Simulation summary

According to DFT-r2SCAN, ordered Sn0.5Ge2.5Pb in Pmm2, #25 ([001] axis strained uniaxially by -1.5%) has a lattice parameter along the a axis of 4.285 Å, a b lattice parameter of 8.713 Å, a c lattice constant of 6.106 Å, a density ρ of 6.529 g/cm³, a nearest-neighbor distance averaged over all atoms of 2.571 Å and a shortest Pb–X distance (X in the first shell) of 2.700 Å.